First-principles data

bare CoSi2(111) slab whose topmost trilayer is Si–Co–Si, F atom (bonded to Si of the surface; one of 2 alike) of reacted MoF6 (split into F4Mo (on Co and Si) and 2 × F (on Si)), areal coverage of 0.91 per square nanometer | r²SCAN ΔSCF on r²SCAN+rVV10 geometries (remark: not checked against measurements; other products may be lower) | core-level F 1s binding-energy shift (relative to F bonded to Mo in gaseous MoF6, after adding the adsorbate-free surface's work function) -3.17 eV | initial-state part of the F 1s shift (relative to F bonded to Mo in gaseous MoF6, after adding the adsorbate-free surface's work function) -1.30 eV | final-state (screening) part of the F 1s shift (relative to F bonded to Mo in gaseous MoF6, after adding the adsorbate-free surface's work function) -1.87 eV
reaction Ti(C6H6)2* → Ti(C6H6)* + C6H6* on Si-terminated C54-TiSi2(111) precovered with 17.6 Si per nm², supercell area of 1.82 nm² | rev-vdW-DF2 (remark: this method missed its lab check on clean surfaces' barriers; the surface itself rearranges; the layer rearranges into a lower form than its reference; an adsorbed state may be short-lived; the layer is metastable; DFT didn't follow the whole path) | reverse activation barrier from the separately adsorbed products 2.09 eV
gaseous Si(CF3)⁻, triplet, anion of: (trifluoromethyl)silicon | PBE0-D3(BJ)//ωB97X-D3(BJ) (remark: the singlet is spin-contaminated, so the true gap is probably about twice this) | electronic energy of the singlet relative to the triplet 0.23 eV
amorphous In-Ga-Zn-O (In:Ga:Zn = 2:2:1), In atom (bonded to 5 O at 2.04 to 2.35 Å), no defects, quench #6 | r²SCAN with semicore states (remark: such values missed their lab check, which had only other elements; a learned potential made the glass) | quadrupole coupling C_Q of ¹¹⁵In -361 MHz